Simulation summary

| Compound | Space group | System | Theory | Remark | Static dielectric constant ε_0 | observed |
|---|---|---|---|---|---|---|
| BaAg₂Cl₈ | I422 | - | r²SCAN | doubtful | 6 | - |
| Ga₂Al₃P₄As | Imm2 | -2.4% biaxial strain in the (010) plane | r²SCAN | - | 10 | - |
| RbMgAuSe₂ | P2/c | - | r²SCAN | - | 10 | - |
| LaAuO2 | R-3m | at 12 GPa | GGA-PBEsol | - | 12 | - |
| MgLu₂GeO₆ | R3 | +1.2% biaxial strain in the (0001) plane | GGA-PBEsol | - | 15 | - |
| TeO3 | R-3c | -4.5% biaxial strain in the (11-20) plane, other dimensions held | GGA-PBEsol | - | 14 | - |
| Rb₆OTe₂ | Fm-3m | - | r²SCAN+D3(BJ)-ATM | - | 8 | - |
| Mg₂Zn₃S₄Se | I-4m2 | - | r²SCAN | - | 8 | - |
| Ga₂Al₃As₅ | I-4m2 | - | GGA-PBEsol | doubtful | 13 | - |
| Ga5P4Sb | I-4 | - | GGA-PBEsol | - | 14 | - |
| BeZn₃Se₄ | P-43m | - | r²SCAN | - | 9 | - |
| barium zinc tungstate | Fm-3m | - | r²SCAN | doubtful: two programs disagree under PBEsol | 32 | static permittivity 29.1 (ceramic, at 6.8 GHz, sintered at 1330 C) |
| KB3S5 | P1 | - | r²SCAN+D3(BJ) | - | 6 | - |
| MgZnSSe | P-4m2 | +3% biaxial strain in the (001) plane | GGA-PBEsol | - | 9 | - |
| CsNaMg₂SbAs | Imm2 | - | r²SCAN | - | 14 | - |
| YAgSe₂ | C2/m | - | r²SCAN | - | 14 | - |